We ran PBEsol on ZnCuTe<sub>2</sub> in P3m1 and found that its volume is 26.0 Å³/atom.